Calculated properties

Ti3PN (space group Cmcm) by DFT-r2SCAN -> elastic constant (C11) 335 GPa, elastic constant (C12) 140 GPa, elastic constant (C13) 122 GPa, elastic constant (C22) 274 GPa, elastic constant (C23) 141 GPa, elastic constant (C33) 419 GPa
Sc3NSe (space group Cmcm) by DFT-r2SCAN -> electrons outside the atoms per formula unit 0.28